DFT results

Task: estimate the HSE06 result for Al2Zn2Ca (space group P4/nmm).
Answer: lowest optical phonon frequency at Γ (imaginary shown as negative) 79.36 1/cm

Task: estimate the HSEsol+SOC result for CaLa2GeO (space group P4/mmm).
Answer: density of states within about 0.2 eV of the Fermi energy 0.674 states/eV per atom

Q: What does revM11 give for SnCl3Br (space group Pmn21) (P = 1.5 GPa)?
A: The calculated band-gap energy is 9.36 eV.

Task: estimate the r2SCAN result for CdSr2P2 (space group Cmc21).
Answer: formation enthalpy -1.10 eV atom⁻¹

Task: estimate the r2SCAN result for HfTaTi2N2 (space group Pm).
Answer: ρ_calc 10.09 g/cm3, avg. NN distance rNN 2.116 Å, unit-cell edge length a 4.928 Å, b 3.067 Å, length of lattice vector c 5.261 Å and lattice angle β of the conventional cell 91.33 degrees

Q: What does LAK give for Cd2Pb4S3Se3 (space group C2/m) (remark: doubtful: it includes the strain energy of another functional's geometry)?
A: The formation enthalpy is -0.71 eV atom⁻¹.

Q: What does r2SCAN give for AuRaSeF (space group P4/nmm)?
A: The formation enthalpy is -2.04 eV atom⁻¹.

Experimentally, FeCo (Pm-3m) has a saturation moment per atom of 2.42 μB (ordered alloy).
Task: estimate the AM05 result for FeCo (space group Amm2) (remark: doubtful: the cells may be in different spin or electronic states, so their differences needn't come from the stated change).
Answer: magnetic moment per atom 0.00 μ_B/atom